| Compound | Space group | Case | Functional | Work function [eV] |
|---|---|---|---|---|
| cubic V3Te | Pm-3n | (111)-oriented surface, terminated by a half-occupied layer of V over Te | r²SCAN | 3.80 |
| orthorhombic CoScP | Pnma | (100)-oriented surface, terminated by Sc over Co | r²SCAN | 2.90 |
| cubic IrTi | Pm-3m | (110)-oriented surface, terminated by IrTi over IrTi | r²SCAN | 4.21 |
| CaCoN3 | C2/m | (010) surface, ending in CaCoN3 over CaCoN3 | r²SCAN | 2.92 |
| FeCo3 | P4/mmm | (001) surface, ending in Co over Co and Fe | r²SCAN | 4.42 |
| La3Mg4Zn4 | Immm | (001) surface, ending in half a plane of La over LaZn2 | r²SCAN | 2.97 |
| monoclinic Ge5Se6 | C2/m | (001)-oriented surface, terminated by a half-occupied layer of Ge over 3 Se | r²SCAN | 4.88 |
| monoclinic PtNiSb4 | P2/m | (001)-oriented surface, terminated by Sb over Ni | r²SCAN | 4.62 |